Computed values

NbMoSe4 (P-6m2), S substituting for Se (next to 3 Nb), 1 in 16
functional: MACE-MPA-0 (machine-learned potential)
remark: doubtful: it includes the strain energy of another functional's geometry
energy of substitution: -0.4 eV

ordered Hf0.75Zr0.25O2 (#111), Y_Zr center, 1 in 4
functional: r²SCAN+rVV10
remark: doubtful: it includes the strain energy of another functional's geometry
energy of substitution: 2.6 eV

Li2TaNbO6 (R3), Hg substituting for Li (site 1 of 2), 1 in 8
functional: DFT-PBE
energy of substitution: 6.0 eV

HfPtSi (#62), Ti_Hf center, 1 in 8
functional: DFT-PBE
energy of substitution: 0.3 eV